First-principles data

Q: What does r2SCAN with semicore states give for a Zn atom (bonded to 4 O at 1.96 to 2.13 Å) in amorphous InGaZnO4 (cooled at 3 K/ps) (defect-free, quenched sample 3) (remark: such values missed their lab check; a learned potential made the glass)?
A: The ⁶⁷Zn C_Q is 28.2 MHz.